Simulation summary

Compound & Method & Specific interface energy γ_i [J m⁻²] \\
\hline
WSi₂/Si (100) Schottky contact, with segregated Sb & r2SCAN & 1.73 \\